Computed values

β-lanthanum disulfide (100) surface, film 8.0 angstroms in thickness by DFT-HSE06 => electron affinity 3.80 eV
rhombohedral Mg3N2 (magnesium nitride) (No. 167), (11-20) surface, film 8.1 angstroms in thickness by BEEF-vdW => electron affinity 2.79 eV
monoclinic In2Cs2As2O (110) surface (No. 12), film 12.1 angstroms in thickness by DFT-HSE06 => electron affinity 2.05 eV
monoclinic ordered In0.6Al0.4As0.2Sb0.8 (100) surface (No. 5), film 19.8 angstroms in thickness by DFT-PBEsol => electron affinity 4.06 eV
tetragonal ordered Ga0.2Al0.8Sb (100) surface (No. 119), film 6.5 angstroms in thickness by DFT-r2SCAN => electron affinity 4.81 eV
MgBe2N2 (P-3m1), (10-11) surface, 9.1 Å film by HISS => electron affinity 0.89 eV
trigonal MnTlSbI6 (11-20) surface (No. 149), film 15.0 angstroms in thickness by DFT-HSE06 => electron affinity 3.60 eV
Pt2SnO6, neutral Pt monovacancy in a sheet, 27-atom supercell by DFT-r2SCAN (remark: doubtful) => electron affinity 7.62 eV
SrO (P63/mmc), (10-11) surface, 6.0 Å film by rMS-RPBEl => electron affinity 2.09 eV [measured: SrO (Fm-3m): electron affinity = 1 eV]
tetragonal Zn2SiO4 (zinc silicate) (No. 121), (101) surface, film 12.1 angstroms in thickness by DFT-HSE06 => electron affinity 3.59 eV
Pb2SeO4F2 (C2/c), (110) surface, 8.7 Å film by DFT-PBEsol => electron affinity 2.71 eV
orthorhombic Ag2S (silver sulfide) (No. 19), (001) surface, film 10.6 angstroms in thickness by DFT-PBEsol => electron affinity 5.08 eV [measured: Ag2S (P21/c): electron affinity = 3.66 eV]
CaGe2As2 (R-3m), sheet, 2 layers by MS-PBEl => electron affinity 3.69 eV
CaSn2Te3 (P-3m1), (10-10) surface, 3.9 Å film by WC => electron affinity 4.24 eV
monoclinic Cd2Rb2SSe2 (110) surface (No. 12), film 12.2 angstroms in thickness by HISS => electron affinity 1.91 eV
ordered Hf0.5Ti0.5PtSe4, nanosheet by DFT (LDA) => electron affinity 4.77 eV